DFT results

crystal, symmetry, system, method, surface energy [J m⁻²]
Hf2MnCo, P4/mmm, (001) surface, r2SCAN, 2.4
spinel magnesium thioaluminate, -, (310) surface, r2SCAN, 0.6